With HISS, we obtain for a Si dangling bond (backed by one Ge, one O and one Si) with added SH near the interface of HfO2/SiO2 on Si0.5Ge0.5(001) strained to Si (0.6 Å into the Si0.5Ge0.5 from interface 1, its upper (001) face against SiO2) (remark: one site in one model; the site was built around H, so may be tight; a lower structure may be missing; not checked against measurements) a passivation reaction energy (negative if exothermic) exchanging atoms with orthorhombic S8 and H2 molecules (Fermi level at mid-gap of Si0.5Ge0.5) of -1.59 eV and a H2S-based passivation reaction energy with 1/2 H2 by-product (negative if exothermic), Fermi energy at mid-gap of Si0.5Ge0.5 of -1.09 eV.